Computed values

amorphous form of InGaZnO₄, In atom (bonded to 5 O; 3.98 Å from the defect) at an O vacancy (charge +2; the missing O was bonded to 2 In and 1 Zn; nearest metals Zn at 2.0 Å, In at 2.1 Å, In at 2.3 Å, Zn at 2.7 Å and Zn at 3.1 Å) / HSE06 on r2SCAN geometries (remark: such values missed their lab check, which had only other elements; a learned potential made the glass) / quadrupole coupling constant C_Q of ¹¹⁵In 352 MHz
amorphous In-Ga-Zn oxide (In:Ga:Zn = 3:1:1), In atom (bonded to 6 O at 2.12 to 2.33 Å), defect-free, quenched sample 1 / r2SCAN with semicore states (remark: such values missed their lab check, which had only other elements; a learned potential made the glass) / quadrupole coupling constant C_Q of ¹¹⁵In 126 MHz
amorphous multicomponent oxide with In, Ga and Zn cations in a mole ratio of 4:2:3, In atom (bonded to 5 O at 2.03 to 2.22 Å), sample 6, generated by quenching, no defect introduced / LAK on r2SCAN geometries (remark: such values missed their lab check, which had only other elements; a learned potential made the glass) / quadrupole coupling constant C_Q of ¹¹⁵In 194 MHz
amorphous multicomponent oxide with In, Ga and Zn cations in a mole ratio of 4:1:1, In atom (bonded to 6 O; 2.71 Å from the defect) at an O vacancy (charge 0; the missing O was bonded to 4 In; nearest metals In at 1.7 Å, In at 1.9 Å, In at 2.4 Å, In at 2.7 Å and In at 3.5 Å) / LAK on r2SCAN geometries (remark: such values missed their lab check, which had only other elements; a learned potential made the glass) / quadrupole coupling constant C_Q of ¹¹⁵In 232 MHz